Calculated properties

Crystal	Symmetry	Case	Theory	Remark	Result
D023 titanium trialuminide	-	(100) surface, 7.8 Å thick	PBE	-	average distance from each atom to its closest neighbor 2.752 angstrom; slab thickness between the outermost nuclei 6.181 angstrom; min. internuclear distance 2.701 angstrom
CdBeSeTe	P3m1	(11-20) surface, 8.3 Å film	PBE	-	average distance from each atom to its closest neighbor 2.357 angstrom; slab thickness between the outermost nuclei 6.845 angstrom; min. internuclear distance 2.140 angstrom
monoclinic Si4CGe3	Cm	(010) surface, 5.5 Å thick	LDA	-	average distance from each atom to its closest neighbor 2.131 angstrom; slab thickness between the outermost nuclei 4.732 angstrom; min. internuclear distance 1.780 angstrom
monoclinic TaMoS4	C2/m	two-dimensional structure, 2 monolayers	r2SCAN+D3(BJ)	-	average distance from each atom to its closest neighbor 2.422 angstrom; separation of the outermost nuclei along the surface normal 9.218 angstrom; average interlayer spacing 6.105 angstrom
karrooite (magnesium dititanate)	Cmcm	(001) surface, 10.0 Å thick	PBEsol	-	average distance from each atom to its closest neighbor 1.841 angstrom; slab thickness between the outermost nuclei 8.954 angstrom; min. internuclear distance 1.679 angstrom
CdI2-type tin diselenide	-	two-dimensional structure, 2 monolayers	PBE+D3(BJ)	-	average distance from each atom to its closest neighbor 2.730 angstrom; separation of the outermost nuclei along the surface normal 9.191 angstrom; average interlayer spacing 5.996 angstrom
rhombohedral TaSiC2	R3m	(11-20) surface, 6.4 Å thick	PBEsol	-	average distance from each atom to its closest neighbor 1.886 angstrom; slab thickness between the outermost nuclei 4.867 angstrom; min. internuclear distance 1.796 angstrom
tetragonal dimanganese antimonide	P4/nmm	(100) surface, 5.8 Å thick	PBEsol	not the ground state	average distance from each atom to its closest neighbor 2.562 angstrom; slab thickness between the outermost nuclei 4.048 angstrom; min. internuclear distance 2.473 angstrom
rhombohedral ordered CdS0.6Se0.4	R3m	(11-20) surface, 4.3 Å thick	PBE	-	average distance from each atom to its closest neighbor 2.521 angstrom; slab thickness between the outermost nuclei 2.777 angstrom; min. internuclear distance 2.481 angstrom
layered hexagonal aluminum nitride	P63/mmc	(0001) surface, 8.4 Å thick	PBE	-	average distance from each atom to its closest neighbor 1.914 angstrom; slab thickness between the outermost nuclei 6.356 angstrom; min. internuclear distance 1.912 angstrom
ordered Cd0.5Zn0.5S	-	(11-20) thin film, thickness: approx. 8 Å, indexing: ordered cell, substitution: Se for outermost S	PBEsol	-	average distance from each atom to its closest neighbor 2.347 angstrom; separation of the outermost nuclei along the surface normal 6.930 angstrom; distance from a substituent to the closest unsubstituted atom of the slab 2.370 angstrom
orthorhombic ZnGeN2	Pna21	(010) surface, 6.5 Å film	PBE	-	average distance from each atom to its closest neighbor 1.860 angstrom; slab thickness between the outermost nuclei 5.261 angstrom; min. internuclear distance 1.776 angstrom